DFT results

We ran DFT-r2SCAN on MgPd$_{2}$ZnGa [P2$_{1}$/m, monoclinic] and found that its mean Bader basin volume (Mg) is 5.4 Å³, its mean Bader basin volume (Pd) is 20.1 Å³, its mean Bader basin volume (Zn) is 14.3 Å³ and its mean Bader basin volume (Ga) is 15.0 Å³.